When H2O adsorbed on a full inhibitor layer of 1,2,4-triazole (bound by triazole + OH* → C2H2N3* + H2O; 3.4 per nm²) on amorphous SiO2 with 4.1×10¹⁴ OH/cm² (1.45 nm² periodic slab model) is calculated with ωB97M-V//r2SCAN+rVV10 (remark: r2SCAN+rVV10 missed its lab check on layers' densities and losses; one patch of a glass that a learned potential made; the slab has a lower form), the molecular adsorption energy (negative if bound) is -0.58 eV. We ran HSE06-D3(BJ)//r2SCAN+rVV10 on MoCl5 adsorbed on a full inhibitor layer of hexafluoroacetylacetone (enol) (bound by Hhfac + NH2* → C5HO2F6* + NH3; 1.7 per nm²) on amorphous Si3N4 film surface with NH2 and NH site densities of 4.3 and 4.3 nm⁻², respectively (1.16 nm² periodic slab model) (remark: not checked against measurements; its electronic state is in doubt; one patch of a glass that a learned potential made; the slab has a lower form) and found that its molecular adsorption energy (negative if bound) is -0.51 eV. We ran optB88-vdW//r2SCAN+rVV10 on CF3COOH adsorbed on amorphous Al2O3 with 7.2×10¹⁴ OH/cm² (1.11 nm² periodic slab model) (remark: not checked against measurements; one patch of a glass that a learned potential made; the slab has a lower form) and found that its molecular adsorption energy (negative if bound) is -1.39 eV. We ran optB88-vdW//r2SCAN+rVV10 on SiH4 adsorbed on buckled-dimer p(2×2) phase of the clean (100) face of germanium (1.28 nm² periodic slab model) (remark: not checked against measurements) and found that its molecular adsorption energy (negative if bound) is -0.33 eV. We ran r2SCAN+rVV10 on bis(ethylcyclopentadienyl)ruthenium adsorbed on a full inhibitor layer of ethanol (bound by EtOH + OH* → C2H5O* + H2O; 5.9 per nm²), less one molecule per cell, on amorphous HfO2 with 6.7×10¹⁴ OH/cm² (1.19 nm² periodic slab model) (remark: not checked against measurements; one patch of a glass that a learned potential made) and found that its molecular adsorption energy (negative if bound) is -0.90 eV. We ran r2SCAN+rVV10 on (cyclopentadienyl)trimethoxohafnium adsorbed on H/O/TiN(111) with a full O layer on the next-layer N sites and an H:O ratio of 1:3, H sitting on O (0.93 nm² periodic slab model) (remark: not checked against measurements; crowded by its periodic images) and found that its molecular adsorption energy (negative if bound) is -1.64 eV. When MoCl5 adsorbed on a full inhibitor layer of 1-hexyne (bound by BuCCH → C6H9* + ½ H2; 5.4 per nm²) on W (110), bare (1.48 nm² periodic slab model) is calculated with rev-vdW-DF2//r2SCAN+rVV10 (remark: not checked against measurements; the adsorbed precursor is ionized, so this holds only at about one per cell), the molecular adsorption energy (negative if bound) is -0.95 eV. We ran r2SCAN+rVV10 on H2O adsorbed on a full inhibitor layer of butylphosphonic acid (bound by BuPO3H2 → PC4H10O3* + ½ H2; 5.7 per nm²) on Ru (0001), bare (1.57 nm² periodic slab model) (remark: this method missed its lab check on layers' densities and losses; includes a rearrangement of the surface) and found that its molecular adsorption energy (negative if bound) is -0.61 eV.